Simulation summary

Q: What does ωB97M-V//ωB97X-D3(BJ) give for the dissociation of gaseous RuH(PF$_{3}$)$_{4}$ into RuH(PF$_{3}$)$_{3}$ and PF$_{3}$ (remark: not checked against measurements)?
A: The bond dissociation energy at 0 K is 1.74 eV.

Task: estimate the PBE0-D3(BJ)//ωB97X-D3(BJ) result for the gas-phase dissociation Zn(MeCp)2 → Zn(MeCp) + MeCp (remark: not checked against measurements).
Answer: bond dissociation energy at 0 K 2.43 eV

Q: What does PBE0-D3(BJ)//ωB97X-D3(BJ) give for the gas-phase dissociation C2F5 → CF3CF + F (parent molecule: pentafluoroethyl radical) (remark: not checked against measurements)?
A: The bond dissociation energy at 0 K is 5.01 eV.

Q: What does B2GP-PLYP-D3(BJ)//ωB97X-D3(BJ) give for the gas-phase dissociation AlCl2 → AlCl + Cl (remark: not checked against measurements)?
A: The bond dissociation energy at 0 K is 2.99 eV.

Task: estimate the B2GP-PLYP-D3(BJ)//ωB97X-D3(BJ) result for the dissociation of gaseous HfCl$_{4}$(OH$_{2}$) into HfCl$_{4}$ and H$_{2}$O (remark: not checked against measurements).
Answer: bond dissociation energy at 0 K 0.64 eV

Task: estimate the B2GP-PLYP-D3(BJ)//ωB97X-D3(BJ) result for the gas-phase dissociation Rh(iPr-amd)(CO)2 → Rh(iPr-amd)(CO) + CO (iPr-amd: N,N'-diisopropylacetamidinato) (remark: not checked against measurements).
Answer: bond dissociation energy at 0 K 2.42 eV

Q: What does PBE0-D3(BJ)//ωB97X-D3(BJ) give for the gas-phase dissociation Co(CO)(NO)(CNMe) → Co(CO)(NO) + CNMe (CNMe: methyl isocyanide) (remark: not checked against measurements)?
A: The bond dissociation energy at 0 K is 1.65 eV.

Q: What does ωB97M-V//ωB97X-D3(BJ) give for the gas-phase bond fission of HfCl$_{3}$(NCO) yielding HfCl$_{2}$(NCO) + Cl (remark: not checked against measurements)?
A: The bond dissociation energy at 0 K is 5.28 eV.

Task: estimate the ωB97M-V//ωB97X-D3(BJ) result for the gas-phase dissociation SnCl3(OH) → SnCl2(OH) + Cl (remark: not checked against measurements).
Answer: bond dissociation energy at 0 K 3.60 eV

Q: What does PBE0-D3(BJ)//ωB97X-D3(BJ) give for the gas-phase dissociation SiF(OMe)3 → SiF(OMe)2 + OCH3 (remark: not checked against measurements)?
A: The bond dissociation energy at 0 K is 5.02 eV.

Q: What does r²SCAN-D4//ωB97X-D3(BJ) give for the gas-phase dissociation GaBr3(py) → GaBr3 + pyridine (py: pyridine) (remark: not checked against measurements)?
A: The bond dissociation energy at 0 K is 1.42 eV.

Q: What does r²SCAN-D4//ωB97X-D3(BJ) give for the gas-phase dissociation InF → In + F (remark: not checked against measurements)?
A: The bond dissociation energy at 0 K is 5.39 eV.

Task: estimate the PBE0-D3(BJ)//ωB97X-D3(BJ) result for the gas-phase dissociation OsMe4 → OsMe3 + CH3 (remark: not checked against measurements).
Answer: bond dissociation energy at 0 K 2.95 eV

Task: estimate the CCSD(T)//ωB97X-D3(BJ) result for the gas-phase dissociation WHCl4 → WHCl3 + Cl (remark: not checked against measurements).
Answer: bond dissociation energy at 0 K 2.85 eV

Q: What does ωB97M-V//ωB97X-D3(BJ) give for the gas-phase dissociation SnMe2(SiH3) → SnMe(SiH3) + CH3 (remark: not checked against measurements)?
A: The bond dissociation energy at 0 K is 1.81 eV.

Task: estimate the r²SCAN-D4//ωB97X-D3(BJ) result for the reaction Al(OSiH$_{3}$)(g) → Al(g) + SiH$_{3}$O(g) (remark: not checked against measurements).
Answer: bond dissociation energy at 0 K 5.69 eV

Q: What does ωB97M-V//ωB97X-D3(BJ) give for the gas-phase diatomic WBr dissociating to W + Br (remark: not checked against measurements; a ground state's spin is unsure)?
A: The bond dissociation energy at 0 K is 3.59 eV.

Q: What does B2GP-PLYP-D3(BJ)//ωB97X-D3(BJ) give for the gas-phase dissociation SiMe2(OtBu) → SiMe(OtBu) + CH3 (remark: not checked against measurements)?
A: The bond dissociation energy at 0 K is 2.20 eV.

Task: estimate the B2GP-PLYP-D3(BJ)//ωB97X-D3(BJ) result for the gas-phase bond fission of ScCl$_{2}$I yielding ScCl$_{2}$ + I (remark: not checked against measurements).
Answer: bond dissociation energy at 0 K 3.90 eV

Task: estimate the PBE0-D3(BJ)//ωB97X-D3(BJ) result for the gas-phase dissociation Br2 → Br + Br (parent molecule: bromine) (remark: not checked against measurements).
Answer: bond dissociation energy at 0 K 1.97 eV

Q: What does B2GP-PLYP-D3(BJ)//ωB97X-D3(BJ) give for the dissociation of gaseous Si$_{2}$H$_{3}$ into SiH$_{2}$ and SiH (parent molecule: disilenyl radical) (remark: not checked against measurements)?
A: The bond dissociation energy at 0 K is 2.46 eV.

Task: estimate the CCSD(T)//ωB97X-D3(BJ) result for the gas-phase bond fission of CF$_{3}$SO$_{3}$H yielding CF$_{2}$SO$_{2}$OH + F (parent molecule: trifluoromethanesulfonic acid) (remark: not checked against measurements).
Answer: bond dissociation energy at 0 K 5.24 eV

Q: What does B2GP-PLYP-D3(BJ)//ωB97X-D3(BJ) give for the gas-phase dissociation SnHBr2 → SnHBr + Br (remark: not checked against measurements)?
A: The bond dissociation energy at 0 K is 1.90 eV.

Task: estimate the r²SCAN-D4//ωB97X-D3(BJ) result for the gas-phase bond fission of LaCl$_{3}$ yielding LaCl$_{2}$ + Cl (remark: not checked against measurements).
Answer: bond dissociation energy at 0 K 5.26 eV